First-principles data

PaBC (Cmcm) by PBEsol → ρ(300 K) 13.2 μΩ·cm